DFT results

Ga<sub>2</sub>AsSb (P3m1) by MACE-MPA-0 (machine-learned potential) -> volume 27 Å³ per atom
Hg4SeTe3 (Fmm2) by DFT-PBEsol -> volume 33 Å³ per atom